We ran HSE06-D3(BJ)//r2SCAN+rVV10 on the reaction SnCl2(g) + H* → SnHCl2* (insertion in a surface bond) at a surface Si atom on hydrogen-passivated silicon (111) surface (simulation cell of area 1.15 nm²) (remark: not checked against measurements) and found that its reactant adsorption energy (negative if bound) is -0.66 eV and its relative energy of the product (non-interacting reactants taken as zero) is -0.70 eV. When an Y dopant on an Ir site in iridium oxide (IrO₂) (space group No. 136) is calculated with DFT (r2SCAN), the net Bader charge of yttrium is 2.27 e, the atomic magnetic moment of yttrium is 0 μB, the relaxation volume ΔV_rel is 10.7 Å³ and the shortest Y-O interatomic distance is 2.12 Å. When wurtzite-type AlN with calcium substituted on 16.7% and zirconium on 16.7% of the cation sites ((0001) layer, 0% biaxial strain, one quasi-random Al₃₂Ca₈Zr₈N₄₈ structure, lowest polarization-inversion path found with no constraint on the path, 48 formula units) is calculated with DFT-PBEsol (remark: not checked against measurements), the polarisation switching barrier is 34.3 meV per formula unit. When a Ga atom (bonded to 4 O; 2.34 Å from the defect) at interstitial H (charge +1; as a hydroxyl; nearest metals Ga at 2.3 Å, In at 2.8 Å, Ga at 3.0 Å, Zn at 3.1 Å and Ga at 3.2 Å) in amorphous In-Ga-Zn oxide (In:Ga:Zn = 1:4:1) is calculated with DFT (r2SCAN) (remark: such values missed their lab check; a learned potential made the glass; includes a lasting rearrangement of the glass), the ⁷¹Ga quadrupolar coupling constant C_Q is 18.0 MHz and the quadrupolar asymmetry parameter η_Q is 0.47.